[LDA] RbMnTe2 (space group No. 119), under biaxial strain of +3% in the (001) plane: V/N = 31.3 Å³ per atom